Computed values

## tetragonal Hf4CN2 (space group I4/mmm), (1 0 0) facet, 4.5-Å-thick slab
PET-OMat-S (machine-learned potential) results
γ_surf: 1.6 J m-2

## AlIn2P2As (space group Cm)
DFT (PBE) results
formation energy per atom: -0.4 eV atom⁻¹

## trigonal LiBSe2 (space group P3m1), (11-20) facet, 8.8-Å-thick slab
r2SCAN meta-GGA results
calculated smallest direct gap: 1.598 eV

## rock-salt CaSe (space group Fm-3m)
HSE06 hybrid DFT results
calculated bandgap energy: 3.0 eV
experimental value: band gap = 3.85 eV (NaCl type, single crystal, 2 K, indirect, X conduction band to Gamma valence band)

## GeBiSbTe4 (space group R3m), sheet, 2 layers
rev-vdW-DF2 results
remark: doubtful
CBM depth below vacuum: 4.4 eV

## tetragonal Y2CdS4 (space group I41/amd), point defect Bi(Cd), substituted fraction x = 1/4
MACE-MPA-0+D3(BJ) (machine-learned potential) results
substitution energy: 1.3 eV

## orthorhombic ZnGeCSe (space group I212121), point defect Li(Zn), 25% Li doping
DFT (PBE) results
calculated widest DOS gap near the Fermi level EF: 0.447 eV
calculated ε(lowest unoccupied) − ε(highest occupied): 0.000 eV

## cubic Si4Ge3C (space group P-43m), neutral point defect V(Ge), supercell of 32 atoms
DFT (PBE) results
N(E) within ~0.4 eV of EF: 0.245 states/eV per atom